First-principles data

When the gas-phase dissociation TiMe2 → TiMe + CH3 is calculated with CCSD(T)//ωB97X-D3(BJ) (remark: not checked against measurements), the energy required to break the bond at T = 0 K is 2.81 eV.
When the gas-phase dissociation ZrCl2(NEt2) → ZrCl(NEt2) + Cl is calculated with ωB97M-V//ωB97X-D3(BJ) (remark: not checked against measurements; a ground state's spin is unsure), the energy required to break the bond at T = 0 K is 5.46 eV.
When the gas-phase dissociation Rh(acac)(C2H4) → Rh(acac) + C2H4 (acac: acetylacetonato) is calculated with r2SCAN-D4//ωB97X-D3(BJ) (remark: not checked against measurements; a ground state's spin is unsure), the energy required to break the bond at T = 0 K is 2.14 eV.
We ran CCSD(T)//ωB97X-D3(BJ) on the gas-phase dissociation C6H5I → C6H4I (SMILES Ic1[c]cccc1) + H (parent molecule: iodobenzene) (remark: not checked against measurements) and found that its energy required to break the bond at T = 0 K is 4.82 eV.
We ran PBE0-D3(BJ)//ωB97X-D3(BJ) on the gas-phase dissociation AlCl(NH3) → Al(NH3) + Cl (remark: not checked against measurements; a structure keeps a stray imaginary mode) and found that its energy required to break the bond at T = 0 K is 5.04 eV.
When the gas-phase dissociation Sb(vinyl)Cl2 → SbCl2 + C2H3 is calculated with B2GP-PLYP-D3(BJ)//ωB97X-D3(BJ) (remark: not checked against measurements), the energy required to break the bond at T = 0 K is 2.83 eV.
We ran PBE0-D3(BJ)//ωB97X-D3(BJ) on the gas-phase dissociation Ru(allyl)(CO)2 → Ru(CO)2 + allyl (remark: not checked against measurements) and found that its energy required to break the bond at T = 0 K is 3.14 eV.
When Ge(SH)4(g) dissociating to Ge(SH)3(g) and SH(g) is calculated with ωB97M-V//ωB97X-D3(BJ) (remark: not checked against measurements), the energy required to break the bond at T = 0 K is 3.06 eV.
When the gas-phase dissociation MoOF3 → MoF3 + O is calculated with B2GP-PLYP-D3(BJ)//ωB97X-D3(BJ) (remark: not checked against measurements), the energy required to break the bond at T = 0 K is 6.19 eV.
When F atom loss from gaseous SbHF to form SbH is calculated with r2SCAN-D4//ωB97X-D3(BJ) (remark: not checked against measurements), the energy required to break the bond at T = 0 K is 4.21 eV.
We ran r2SCAN-D4//ωB97X-D3(BJ) on F atom loss from gaseous CrO2F2 to form CrO2F (remark: not checked against measurements; the double hybrid and the other functionals disagree) and found that its energy required to break the bond at T = 0 K is 4.77 eV.
When GeCl(NH2)2(g) dissociating to GeCl(NH2)(g) and NH2(g) is calculated with CCSD(T)//ωB97X-D3(BJ) (remark: not checked against measurements), the energy required to break the bond at T = 0 K is 1.43 eV.
When the gas-phase dissociation GeF4(py) → GeF4 + pyridine (py: pyridine) is calculated with ωB97M-V//ωB97X-D3(BJ) (remark: not checked against measurements), the energy required to break the bond at T = 0 K is 0.81 eV.
When Pt(CO)2(PH3)(g) dissociating to Pt(CO)2(g) and PH3(g) is calculated with CCSD(T)//ωB97X-D3(BJ) (remark: not checked against measurements), the energy required to break the bond at T = 0 K is 0.81 eV.
We ran PBE0-D3(BJ)//ωB97X-D3(BJ) on ZrCl(OH)(g) dissociating to ZrCl(g) and OH(g) (remark: not checked against measurements; a ground state's spin is unsure) and found that its energy required to break the bond at T = 0 K is 5.51 eV.
When SiCl2(OH2)(g) dissociating to SiCl2(g) and H2O(g) is calculated with PBE0-D3(BJ)//ωB97X-D3(BJ) (remark: not checked against measurements), the energy required to break the bond at T = 0 K is 0.49 eV.
When the gas-phase dissociation BMe(PH3) → BMe + PH3 is calculated with PBE0-D3(BJ)//ωB97X-D3(BJ) (remark: not checked against measurements; a ground state's spin is unsure), the energy required to break the bond at T = 0 K is 0.67 eV.
We ran r2SCAN-D4//ωB97X-D3(BJ) on the gas-phase dissociation In(EtCp)Me → In(EtCp) + CH3 (remark: not checked against measurements) and found that its energy required to break the bond at T = 0 K is 0.23 eV.
When the gas-phase dissociation Mg(NH2)(NEtMe) → Mg(NEtMe) + NH2 is calculated with B2GP-PLYP-D3(BJ)//ωB97X-D3(BJ) (remark: not checked against measurements), the energy required to break the bond at T = 0 K is 3.56 eV.
We ran r2SCAN-D4//ωB97X-D3(BJ) on the gas-phase dissociation Ta(NtBu)Cl3 → TaCl3 + NtBu (remark: not checked against measurements; a ground state's spin is unsure) and found that its energy required to break the bond at T = 0 K is 6.14 eV.
When the gas-phase dissociation GaMe2I → GaMeI + CH3 is calculated with ωB97M-V//ωB97X-D3(BJ) (remark: not checked against measurements), the energy required to break the bond at T = 0 K is 3.14 eV.
We ran B2GP-PLYP-D3(BJ)//ωB97X-D3(BJ) on the gas-phase dissociation PhPO3H2 → C6H6O3P (SMILES [O]P(=O)(O)c1ccccc1) + H (parent molecule: phenylphosphonic acid) (remark: not checked against measurements) and found that its energy required to break the bond at T = 0 K is 4.79 eV.
We ran CCSD(T)//ωB97X-D3(BJ) on the gas-phase dissociation C2H5I → CH2I + CH3 (parent molecule: iodoethane) (remark: not checked against measurements) and found that its energy required to break the bond at T = 0 K is 3.77 eV.
We ran ωB97M-V//ωB97X-D3(BJ) on Cl atom loss from gaseous ScOCl to form ScO (remark: not checked against measurements) and found that its energy required to break the bond at T = 0 K is 4.84 eV.
When the gas-phase dissociation HfCp2Br → HfCp2 + Br is calculated with ωB97M-V//ωB97X-D3(BJ) (remark: not checked against measurements; a ground state's spin is unsure), the energy required to break the bond at T = 0 K is 4.80 eV.
When the gas-phase dissociation HfCl4(PMe3) → HfCl4 + PMe3 is calculated with B2GP-PLYP-D3(BJ)//ωB97X-D3(BJ) (remark: not checked against measurements), the energy required to break the bond at T = 0 K is 1.20 eV.
When the gas-phase dissociation SiH3(SMe) → SiH2(SMe) + H is calculated with r2SCAN-D4//ωB97X-D3(BJ) (remark: not checked against measurements), the energy required to break the bond at T = 0 K is 3.59 eV.
When the gas-phase dissociation FCN → CN + F (parent molecule: cyanogen fluoride) is calculated with B2GP-PLYP-D3(BJ)//ωB97X-D3(BJ) (remark: not checked against measurements), the energy required to break the bond at T = 0 K is 5.35 eV.
We ran PBE0-D3(BJ)//ωB97X-D3(BJ) on the gas-phase dissociation MnH(CO)2 → MnH(CO) + CO (remark: not checked against measurements; a ground state's spin is unsure) and found that its energy required to break the bond at T = 0 K is 0.75 eV.
We ran CCSD(T)//ωB97X-D3(BJ) on the gas-phase dissociation tBuSH → (CH3)2CSH + CH3 (parent molecule: tert-butanethiol) (remark: not checked against measurements) and found that its energy required to break the bond at T = 0 K is 3.54 eV.
We ran ωB97M-V//ωB97X-D3(BJ) on the gas-phase dissociation SeMe(NCO) → Se(NCO) + CH3 (remark: not checked against measurements) and found that its energy required to break the bond at T = 0 K is 2.57 eV.
When Cl atom loss from gaseous ZrH3Cl to form ZrH3 is calculated with B2GP-PLYP-D3(BJ)//ωB97X-D3(BJ) (remark: not checked against measurements), the energy required to break the bond at T = 0 K is 5.31 eV.